Computed values

GaAlNAs [R3m], V_{N}^× defect, 28-atom supercell, referenced to the pure elements by PBE → defect formation energy 0.5 eV
PtNiGeSi(110) [P4mm], t_film = 4.7 Å by PBE → density of states within about 0.2 eV of the Fermi level 0.253 states/eV per atom
NiCuAl2(110) [P4/mmm], t_film = 6.2 Å by PBE → work function 4.6 eV
InWO3 [Pm-3m] by RPBE → calculated band gap 0.0 eV
Sn2SiGeO8 [Pm] by PBEsol+D3(BJ) → hole mass (harmonic mean over directions) 1.573 m_e
ordered MoS1.5Se0.5 [Pmn2_1], P_{S} defect (site 3 of 3), 16.7% P doping by PBE+D3(BJ) → calculated gap between filled and empty levels 0.000 eV
GdLaO3(11-20) [P3m1], t_film = 5.7 Å by PBEsol → electron affinity 1.4 eV
fluorite-type cobalt disilicide(111) [Fm-3m], t_film = 12.3 Å by r2SCAN → calculated band gap 0.0 eV
In2Al3P3As2(11-20) [R3m], t_film = 8.1 Å by revPBE+D3(BJ) (remark: doubtful: it includes the strain energy of another functional's geometry) → surface energy 1.0 J/m²
rhombohedral bismuth(11-20) [R-3m], t_film = 9.1 Å by LDA → work function 4.1 eV [measured: Bi (rhombohedral, R-3m): work function = 4.34 eV]
ordered Cd0.75Zn0.25Se(11-20) [P3m1], t_film = 6.3 Å by PBEsol → electron affinity 4.0 eV
Mg2Zn2Si4P3N5 [P1] by PBE → mean electron mass 0.61 electron masses
rock-salt lithium iodide(110), t_film = 8.4 Å by HSE06@PBE → electron affinity 1.8 eV [measured: LiI (Fm-3m): electron affinity = 1.4 eV]
GeSi2N4 [Pm], neutral N vacancy (site 3 of 8), 28-atom cell by PBE → calculated widest gap near the Fermi level 1.348 eV, calculated gap between filled and empty levels 0.000 eV
TaNb3N4 [P-6m2], Hf substituting for Nb (site 2 of 2), 1 in 12 by PBE (remark: doubtful) → density of states within about 0.4 eV of the Fermi level 0.177 states/eV per atom
Y3Cu2 [P6_3/m] by MACE-MPA-0 (machine-learned potential) → volume 24 Å³ per atom
Ga2NP [R3m] by PBE+D3(BJ) → density of states within about 0.2 eV of the Fermi level 0.077 states/eV per atom
calcite-type gallium borate [R-3c] by HSE06 → calculated widest gap near the Fermi level 6.257 eV, calculated gap between filled and empty levels 6.257 eV
IrO2 [P42/mnm], Br substituting for O, 1 in 16 by PBE → substitution energy 4.2 eV
ordered AlTe0.5Se0.5 [P6_3mc] by r2SCAN+D3(BJ) → lattice constant a 3.913 Å, lattice constant c 16.96 Å
ZrO2 [P42/nmc], (100) surface, 10.7 Å film by PBEsol (remark: doubtful: it includes the strain energy of another functional's geometry) → surface energy 1.3 J/m² [measured: ZrO2 (tetragonal, P42/nmc): mean surface energy = 0.9 J/m² (powder, nanostructure, surface enthalpy, nanocrystalline, area from XRD crystallite size, oxide melt solution calorimetry)]
VTaNbC3 [Imm2] by PET-MAD-S 1.6 (machine-learned potential) → lowest optical phonon at the zone centre (negative if imaginary) 96.69 cm⁻¹
ScInGaN3(11-20) [P3m1], t_film = 6.3 Å by r2SCAN → calculated band gap 0.2 eV
ordered Sb2Se1.5Te1.5 [C2/m], isolated sheet, 2-layer by LDA → calculated band gap 0.3 eV [measured: bulk Sb2Se1.5Te1.5 (alloy): optical gap = 0.09 eV (optical properties)]
B2 ruthenium aluminide(110) [Pm-3m], t_film = 10.6 Å by r2SCAN → density of states within about 0.2 eV of the Fermi level 0.943 states/eV per atom
Sr2PdZnSi6(010) [Cm], t_film = 8.8 Å by PBE (remark: doubtful) → density of states within about 0.2 eV of the Fermi level 0.325 states/eV per atom
ordered Sn0.5Si0.5O2 [C222_1] by SevenNet-0 (machine-learned potential) → lowest optical phonon at the zone centre (negative if imaginary) 48.61 cm⁻¹
CsCl-type YCu(110), t_film = 9.8 Å by PBE → calculated band gap 0.0 eV [measured: bulk YCu (B2 (CsCl type), Pm-3m): band gap = 0 eV (a metal, no gap)]
InAl3AsPSb2 [Pmm2], In_{P}^× defect, supercell size: 32 atoms by r2SCAN → mean outward shift of the defect site's first shell of neighbours 0.203 Å, largest shift of a host atom 0.340 Å
MoN [P63/mmc], neutral N interstitial, 32-atom cell, N-rich by RPBE (remark: doubtful: it includes the strain energy of another functional's geometry) → defect formation energy 4.6 eV
Sb2SSeTe [Pm] by PBE+D3(BJ) → bulk modulus 34 GPa
sodium bismuth sulfide(11-20) [R-3m], t_film = 8.1 Å by PBE → ionization potential 4.8 eV